Simulation summary

With r²SCAN+rVV10, we obtain for HfO$_{2}$:La (Pca2₁, 6.25% cation-site substitution, 1.56% of O sites vacant for charge balance) ((111)-oriented film at 0% biaxial strain, single Hf$_{30}$La$_{2}$O$_{63}$ special quasirandom structure) (remark: not checked against measurements) a mean static permittivity (at fixed strain) of 22.0, a static permittivity normal to the film (at fixed strain) of 22.2, a mean optical permittivity of 4.71, a static permittivity along the long axis a (at fixed strain) of 19.8, a static permittivity along b (at fixed strain) of 23.2 and a static permittivity along the polar axis c (at fixed strain) of 23.1.
With HSE06 on r²SCAN geometries, we obtain for an O atom (bonded to 1 In, 1 Ga and 1 Zn at 1.82 to 2.04 Å) in InGaZnO$_{4}$ quenched into the amorphous state at 270 K ps⁻¹ (defect-free, melt-quenched sample 3) (remark: such values missed their lab check; a learned potential made the glass) a quadrupole coupling C_Q of ¹⁷O of 6.06 MHz.
Calculations on Al(dmap)(CH3)2 adsorbed on Al-terminated θ-CuAl2(001) precovered with 10.9 O per nm² (1.83 nm² cell, dmap: 1-dimethylamino-2-propoxide) with rev-vdW-DF2 (remark: the surface itself rearranges; the layer rearranges into a lower form than its reference) yield a shortest bond from adsorbate Al to surface Al of 2.77 Å, a shortest bond from adsorbate O to surface Al of 1.85 Å, a shortest bond from adsorbate N to surface Al of 2.02 Å, a Al-C bond length within the adsorbate of 1.97 Å, a C-C bond length within the adsorbate of 1.53 Å and a Al-O bond length within the adsorbate of 1.91 Å.
Calculations on C16 RhZr$_{2}$ (at the r2SCAN equilibrium geometry) with hybrid DFT (HSE06) (remark: the lattice has imaginary phonons at 295 K in one or more functionals) yield a mean Fermi velocity of 3.44 ×10⁵ m/s.
Calculations on interstitial H near the interface of HfO2/SiO2 on Si(110) (2.7 Å into the amorphous SiO2 from interface 4, the lower (110) face of Si against SiO2, bonded to 1 O at charge +1, bonded to 1 H at charge -1) with TASK (remark: one site in one model; the defect moves or rebonds away from this site; its depth differs with its charge; the same calculation in HSE06 missed its lab check) yield an effective correlation energy U (charge 0) of 0.47 eV.
Calculations on tricarbonyl(trimethylenemethane)ruthenium adsorbed on a full inhibitor layer of pivalic acid (bound by tBuCOOH → C5H9O2* + ½ H2; 3.4 per nm²), less one molecule per cell, on bare Cu(111) slab (lateral cell area 1.48 nm², under 10 Pa of gas) with transition-state theory on r²SCAN+rVV10 (remark: not checked against measurements; the inhibitors move aside, over an unknown barrier; with estimated vibrations) yield a log10 of the equilibrium fractional coverage by the intact molecule, ignoring reactions (250 °C) of -1.9.
Calculations on chlorine at an interstitial site in zinc blende gallium monophosphide in F-43m with DD-RSH-CAM (remark: a lower state may be missing; this method missed its lab check) yield a highest stable charge of 1 e and a lowest stable charge of -1 e.
Calculations on the mean line of the regular O atoms 3 to 5.5 Å from the metal in the orthorhombic Hf0.5Zr0.5O2 in a stack of slab of orthorhombic Hf$_{0.5}$Zr$_{0.5}$O$_{2}$ between the (001) faces of two tungsten electrodes with LAK ΔSCF on r²SCAN geometries (remark: one small model of the interface; the oxide's binding energies are probably too high) yield a core-level O 1s binding energy (from the Fermi level, calibrated to one measured line) of 531.06 eV.
Calculations on a surface Ni atom (bonded to 6 Al and 4 Ni, and to C of the adsorbate; level with the adsorbate-free surface's top heavy atom; one of 2 alike) beside intact adsorbed W(CO)6 on clean NiAl(110) surface (coverage = 1.08/nm2) with r²SCAN+rVV10 (remark: at best metastable, as a reacted form is lower) yield a shortest bond length Ni-Al of 2.47 Å, a longest bond length Ni-Al of 2.56 Å, a shortest bond length Ni-Ni of 2.85 Å, a longest bond length Ni-Ni of 3.02 Å and a bond length Ni-C (to the adsorbate) of 1.82 Å.
With rev-vdW-DF2//r²SCAN+rVV10, we obtain for the reaction O-H* + Hf(MeCp)2Me(OMe) → O-Hf(MeCp)2Me* + MeOH (Hf(MeCp)2Me(OMe) = methoxo(methyl)bis(methylcyclopentadienyl)hafnium) on hydroxylated m-ZrO$_{2}$(-111), bridging OH coverage 4.5 nm⁻² (A = 1.33 nm² per cell) (remark: r2SCAN+rVV10 missed its lab check on barriers; a lower path may exist; includes a rearrangement of the surface) an activation barrier (from the adsorbed state) of 0.58 eV.
Calculations on substitutional S on the Al site at the Al$_{3}$Sc(111)/Ru(0001) coincidence interface (1 solute per 0.87 nm², 3:13 surface unit cell match, twist angle 16.1°, Ru strain 2.7% and 2.7%) with DFT (PBEsol) (remark: not checked against measurements; an idealized interface, with no sites tried inside the Ru; the two sides sheared, so it depends on the coverage) yield a segregation energy from a substitutional site in bulk Al3Sc (negative if bound) (most stable site) of -0.95 eV.
Calculations on Sb single atom on defective free-standing 1H-WSe$_{2}$ monolayer with one missing W atom (in the ground-state configuration) with r²SCAN+rVV10 yield a height above the sheet's mid-plane of 0.00 Å, a Bader charge of Sb of 1.06 e, a Hirshfeld moment of Sb of 0.00 μB, a net spin moment of 1 μB, a shortest Sb-Se distance of 2.64 Å and a shortest Sb-W distance of 3.16 Å.